DFT results

At the DFT-r2SCAN level, H_i in a-In-Ga-Zn-O (In:Ga:Zn = 2:2:1) (q = -1, H attached to an O that binds In at 2.14 Å and 2.15 Å, with the second-nearest O 2.36 Å from H) (remark: a learned potential made the glass; this method's wavenumbers just missed their lab check) shows a harmonic O-H stretch wavenumber of 3783 cm-1, a O-H bond length of 0.963 Å and a Bader charge of H of 0.56 e. According to DFT-r2SCAN, H_i in amorphous InGaZnO₄ generated with a cooling rate of 3 K/ps (charge -1, hydroxyl O bonded to Zn at 2.08 Å and In at 2.15 and 2.43 Å, next O at 2.22 Å from H) (remark: a learned potential made the glass; this method's wavenumbers just missed their lab check) has a harmonic O-H stretch wavenumber of 3684 cm-1, a O-H bond length of 0.968 Å and a Bader charge of H of 0.57 e. According to DFT-r2SCAN, H_i in a-In-Ga-Zn-O (In:Ga:Zn = 2:1:1) (charge -1, hydroxyl O bonded to Zn at 2.04 Å and In at 2.19 and 2.48 Å, next O at 2.1 Å from H) (remark: a learned potential made the glass; this method's wavenumbers just missed their lab check) has a harmonic O-H stretch wavenumber of 3452 cm-1, a O-H bond length of 0.981 Å and a Bader charge of H of 0.61 e. According to DFT-r2SCAN, H_i in a-In-Zn-O (In:Zn = 1:5) (total charge -1, hydroxyl O with neighbours Zn (1.95 Å) and In (2.23 Å), 1.63 Å between H and the next O) (remark: a learned potential made the glass; this method's wavenumbers just missed their lab check) has a harmonic O-H stretch wavenumber of 3066 cm-1, a O-H bond length of 0.996 Å and a Bader charge of H of 0.60 e. At the DFT-r2SCAN level, H_i in a-In-Ga-Zn-O (In:Ga:Zn = 10:1:1) (q = +1, H attached to an O that binds In at 2.08 Å and 2.13 Å, with the second-nearest O 1.91 Å from H) (remark: a learned potential made the glass; this method's wavenumbers just missed their lab check) shows a harmonic O-H stretch wavenumber of 3634 cm-1, a O-H bond length of 0.970 Å and a Bader charge of H of 0.61 e.